Crystal & Symmetry & Theory & Spread of the SC gap Δ(k) over the FS (r2SCAN, incl. any SOC correction) [%] & r2SCAN London penetration depth λ$_{L}$ in the clean limit, including any SOC correction [nm] & Coherence length ξ of the defect-free superconductor from r2SCAN, with any correction for spin-orbit interaction [nm] & λ⟨ω²⟩ (r2SCAN, with any SOC correction) [meV²] & Logarithmic moment ω$_{log}$ of the Eliashberg spectral function at the r2SCAN level, after any spin-orbit correction [meV] & Defect-free depairing current density j$_{dp}$ [MA/cm²] \\
\hline
Zr$_{3}$ON & R$\bar{3}$ & DFT (r2SCAN) & 28 & 85 & 46 & 680 & 25.7 & 30 \\